compound; space group; functional; result
SnHg₂Rb₂Br₈; C2/m; r²SCAN+rVV10; "unsigned quadrupole coupling constant (QCC) of Hg 421 MHz; highest Hg NQR frequency 212 MHz"
Au₂Pt₁₅La₂; R3̄m; DFT-r2SCAN; "unsigned quadrupole coupling constant (QCC) of Au 200 MHz; highest Au NQR frequency 99.8 MHz"